Calculations on Ni3 Sb2 Sn2 (C2/m) (biaxially strained by -1% in the ordered crystal's own (001) plane) with DFT (PBE) yield a density of states within about 0.4 eV of the Fermi level of 0.449 states/eV per atom. With DFT (PBE), we obtain for Se2 Te2 W1 Zr1 (P3m1) a density of states within about 0.4 eV of the Fermi level of 0.438 states/eV per atom. With DFT (PBE), we obtain for ordered Sn0.25Ge0.125Si0.625 (R3m) a density of states within about 0.4 eV of the Fermi level of 0.065 states/eV per atom, a shear modulus (Hill average) of 46.35 GPa, a Young's modulus (Hill average) of 112.1 GPa, an elastic constant C11 of 129.6 GPa, an elastic constant C12 of 33.13 GPa and an elastic constant C13 of 27.00 GPa. Calculations on Pd1 Si2 Ti1 (P2_1/m) with revTPSS yield a density of states within about 0.4 eV of the Fermi level of 0.421 states/eV per atom.